With ωB97X-D3(BJ), we obtain for the activated complex in the gas-phase protolytic reaction IrF₆ + (CH₃)₂NNH₂ → Ir(CH₃N(CH₃)NH)F₅ + HF (quartet surface) a H-F distance (forming bond) of 1.00 Å and a H-F Mayer bond order (forming bond) of 0.79. With ωB97X-D3(BJ), we obtain for Pt(NH₂)F₅ + NH₃ → Pt(NH₂)₂F₄ + HF (gas-phase protonolysis) a H-F distance (new bond in the second product) of 0.93 Å and a H-F Mayer bond order (new bond in the second product) of 0.97. With ωB97X-D3(BJ), we obtain for the gas-phase adduct of WOF₄ with CH₃SH preceding protonolysis to WO(CH₃S)F₃ and HF (singlet state) a H-F distance (bond that the reaction forms) of 2.83 Å and a H-F Mayer bond order (bond that the reaction forms) of 0.00. Calculations on the saddle point of the gas-phase protolysis reaction MoOF₄ + CH₃CH(CH₃)OH → MoO(CH₃CH(CH₃)O)F₃ + HF (S = 0 pathway) with ωB97X-D3(BJ) yield a H-F distance (forming bond) of 1.19 Å and a H-F Mayer bond order (forming bond) of 0.44.